First-principles data

## Cd$_{3}$TeS$_{2}$ [Cm, monoclinic]
r2SCAN results
cell parameter a: 7.458 Å
unit-cell edge length b: 12.97 Å
c-axis length: 7.040 Å

## ordered Ge$_{0.125}$Si$_{0.875}$ [P$\bar{4}$2m, tetragonal], Sb$_{\mathrm{Ge}}$ center, doped at 1 in 4, biaxially strained by -2.25% in the (001) plane
PBEsol results
cell parameter a: 5.335 Å
c-axis length: 5.625 Å
doped-site bond distance d$_{avg}$, averaged over the 4 nearest neighbours: 2.546 Å
volume change per atom: 0.920 %

## Ge$_{2}$SiC [R3m, rhombohedral], P$_{\mathrm{Si}}$ center, 1-in-7 replacement
LDA results
cell parameter a: 3.537 Å
c-axis length: 17.57 Å
average distance from the impurity site to its closest neighbour: 1.832 Å
volume change per atom: -0.062 %

## NaGaSi$_{2}$O$_{6}$ clinopyroxene, Cd$_{\mathrm{Ga}}$ center, 1-in-4 replacement
PBEsol results
cell parameter a: 9.723 Å
unit-cell edge length b: 8.821 Å
c-axis length: 5.329 Å
doped-site bond distance d$_{avg}$, averaged over the 6 nearest neighbours: 2.215 Å
volume change per atom: 3.148 %

## ordered PbS$_{0.5}$Te$_{0.5}$ [P3m1, trigonal]
PBEsol results
cell parameter a: 4.257 Å
c-axis length: 7.596 Å
theoretical density: 7.998 g cm⁻³
nearest-neighbor distance averaged over all atoms: 3.021 Å
shortest interatomic contact: 2.926 Å

## AlB2-type ScB2 [P6/mmm]
PBEsol results
cell parameter a: 3.129 Å
c-axis length: 3.487 Å
theoretical density: 3.739 g cm⁻³
nearest-neighbor distance averaged over all atoms: 2.041 Å
shortest interatomic contact: 1.806 Å
experiment: a = 3.148, c = 3.515 Å (298 K), density 3.67 g/cm³ (AlB2 type, 298 K)

## lithium niobate-type zinc metagermanate
PBEsol results
cell parameter a: 5.035 Å
c-axis length: 13.09 Å

## cubic gallium nitride
PBEsol results
cell parameter a: 4.497 Å
experiment: a = 4.52 Å (β)